Calculated properties

AgCuIn$_{2}$Se$_{4}$ in I$\bar{4}$, at 4 GPa by DFT (PBEsol) => lowest optical-branch frequency at the BZ center (negative for an imaginary mode) 26.01 cm^-1
HgZn3SeTe3 in R3m by N12 => lowest optical-branch frequency at the BZ center (negative for an imaginary mode) 23.70 cm^-1
Cl$_{3}$H$_{4}$NSn in R3 by MACE-MPA-0+D3(BJ) (machine-learned potential) => lowest optical-branch frequency at the BZ center (negative for an imaginary mode) 52.39 cm^-1
Mo$_{3}$O$_{12}$W in Cm, at 6 GPa by DFT (PBEsol) => lowest optical-branch frequency at the BZ center (negative for an imaginary mode) -102.7 cm^-1
CaZnSSe in Pmm2 by DFT-LDA => lowest optical-branch frequency at the BZ center (negative for an imaginary mode) 57.63 cm^-1
ZrO2 in P42/nmc, +4.5% shear strain between [100] and [001] by r2SCAN+D3(BJ) => lowest optical-branch frequency at the BZ center (negative for an imaginary mode) 120.3 cm^-1, average high-frequency dielectric constant 5.070, direction-averaged n(0) 2.252 [lab value: ZrO2 (tetragonal, P42/nmc): refractive index 2.05 (film, visible region, approximate); unstrained ZrO2 (tetragonal, P42/nmc): electronic permittivity 4.9 (orientation average)]
BaMg2O3 in Immm, at 2 GPa by r2SCAN meta-GGA => lowest optical-branch frequency at the BZ center (negative for an imaginary mode) 117.7 cm^-1, κ$_{l}$,avg (300 K) 11.55 W/(m·K), mean phonon thermal conductivity κ$_{ph}$ at room temperature, excluding phonon-isotope scattering 11.80 W/(m·K)
AgSbS in C2/m by DFT (PBEsol) => lowest optical-branch frequency at the BZ center (negative for an imaginary mode) 24.70 cm^-1
Al$_{4}$Pt$_{2}$Ru in R$\bar{3}$m, +2% uniaxial strain along [0001], other dimensions held by PET-OMAD-S (machine-learned potential) => lowest optical-branch frequency at the BZ center (negative for an imaginary mode) 94.16 cm^-1
zircon-type O$_{4}$ScV in I4$_{1}$/amd by DFT (PBEsol) => lowest optical-branch frequency at the BZ center (negative for an imaginary mode) 100.1 cm^-1, average high-frequency dielectric constant 5.097, direction-averaged n(0) 2.258, linear birefringence (e-ray index minus o-ray index) 0.205
LaCu2Au in P4/mmm by PET-OMAD-S (machine-learned potential) (remark: doubtful: it relaxed to a cell whose proportions differ from the given one's by over 8%) => lowest optical-branch frequency at the BZ center (negative for an imaginary mode) -95.92 cm^-1
Cu2CrBr6 in R-3, on the lattice of Cu2MoBr6 by rVV10 => lowest optical-branch frequency at the BZ center (negative for an imaginary mode) 34.73 cm^-1